Simulation summary

r2SCAN+rVV10 gives Mg2Hf2SbAs [#63] (remark: doubtful: it includes the strain energy of another functional's geometry) a formation energy per atom of -0.54 eV/atom.
r2SCAN meta-GGA predicts that the (11-20) surface of Mo2Ru3Ni [P-6m2] (4.1 Å film) has a density of electronic states g(E) within roughly 0.2 eV on either side of the Fermi level of 0.935 states/eV per atom, a spin polarisation near the Fermi level of -14.44 % and a maximum spin magnetic moment on a single atom of 0.799 Bohr magnetons.
DFT-LDA predicts that lanthanum cobalt platinum silicide (LaCo2Pt2Si) [#65] has a magnetic moment per atom of 0.28 μ_B/atom.
DFT-LDA gives the (010) surface of calcium iridium oxide (CaIrO4) [#14] (film thickness 10.3 Å) a density of electronic states g(E) within roughly 0.2 eV on either side of the Fermi level of 0.839 states/eV per atom, a spin polarisation near the Fermi level of -5.03 % and a maximum spin magnetic moment on a single atom of 0.192 Bohr magnetons.
r2SCAN+D3(BJ) gives a neutral vanadium-on-Sc antisite in scandium vanadium oxide (ScVO4) [#13] (48-site supercell, all Δμ = 0 relative to the elemental phases) an energy of formation of 3.80 eV.
GW (G0W0@PBE) predicts that Li3AlGa2O6 [C2/m] has a calculated E_g of 6.76 eV.
BEEF-vdW gives the La-Pd-Rh-Hg compound LaPd3RhHg [#160] a formation energy per atom of -0.51 eV/atom.
DFT (PBEsol) gives titanium gold nitride (Ti4AuN3) [#194] a second-order elastic constant C33 of 410.4 GPa, a second-order elastic constant C44 of 96.35 GPa and a ν_VRH of 0.282.
r2SCAN meta-GGA predicts that barium hafnium zirconium oxide (Ba6Hf3ZrO14) [#38] has a V/N of 15.8 Å³/atom.
r2SCAN meta-GGA predicts that the (100) surface of TlSe-type InGaSe2 [#140] (film thickness 12.2 Å) has a mean nearest-neighbor separation of 2.540 Å, a slab thickness between the outermost nuclei of 10.68 Å and a shortest interatomic distance d_min of 2.410 Å.
rev-vdW-DF2 gives the point defect Ga_{Sb} (q = 0) (site 3 of 4) in indium gallium aluminum antimonide (InGa4AlSb6) [#8] (36-site supercell, all Δμ = 0 relative to the elemental phases) (remark: doubtful: it includes the strain energy of another functional's geometry) an energy of formation of 0.83 eV.
r2SCAN meta-GGA gives the point defect Ga_{Mg} in calcium magnesium oxide (Ca2MgO3) [#164] (1 out of 4) a cell spin magnetic moment of 1 Bohr magnetons and a maximum spin magnetic moment on a single atom of 0.317 Bohr magnetons.